Calculated properties

Formula	Symmetry	Method	Single-crystal elastic constant C44 [GPa]	Single-crystal elastic constant C55 [GPa]	Single-crystal elastic constant C66 [GPa]
V4CrRh	Cmmm	r2SCAN	90.0	119	92.7